Computed values

r2SCAN predicts that trigonal Al₄Sc₆B₉ (P3̄m1, No. 164) has a mass density of 3.33 g/cc, a cohesive energy of the solid of 5.63 eV atom⁻¹ and a density of states at the Fermi level of 0.346 per eV per atom.
HSE06+D3 gives (NO2)8(PBrF5)(PF6)7 (Cm) (no spin) a formation enthalpy of -1.85 eV atom⁻¹.
r2SCAN predicts that rhombohedral WTeO₆ (R3̄, No. 148) has an incompressibility of 80 GPa.
r2SCAN predicts that Ti4WC5 (I4/m) has a shear modulus of 221 GPa and a Young modulus of 530 GPa.
r2SCAN gives rhombohedral Ga₂Ir₅Sr₂ (R3̄m, No. 166) a formation enthalpy of -0.49 eV atom⁻¹.
B3LYP gives orthorhombic Sn₁₂PtGe₁₁O₄₈ (Cmmm, No. 65) a V/N of 11.0 Å³/atom.
r2SCAN predicts that triclinic OsSi₂P₄ (P1, No. 1) has a mass density of 5.42 g/cc, an energy relative to competing phases of 101 meV per atom and a cohesive energy of the solid of 4.74 eV atom⁻¹.
r2SCAN predicts that a (101)-oriented surface of triclinic Sn₈Pt₇CuTe₈ (P1, No. 1) (slab: large) has an O adsorption energy (r2SCAN) of 0.30 eV, a CO adsorption energy (r2SCAN) of -0.98 eV and a ΔE(O*) − ΔE(CO*) computed with r2SCAN of 1.27 eV.
r2SCAN+U predicts that orthorhombic Fe₂Ba₂GeO₇ (P2₁2₁2₁, No. 19) has a net magnetic moment μ of 0.00 μ_B/atom.
r2SCAN+rVV10 predicts that a (230)-oriented surface of orthorhombic Ag₂LiSbS₄ (Pmn2₁, No. 31) (remark: perhaps lowered by a distortion) has an E_surf of 0.37 J/m^2.
r2SCAN predicts that orthorhombic GaDyO₃ (Fddd, No. 70) has a mass density of 7.61 g/cc and an energy relative to competing phases of 32 meV per atom.
r2SCAN+rVV10 predicts that orthorhombic SrTlCl₃ (Pnma, No. 62) has a V/N of 31.2 Å³/atom.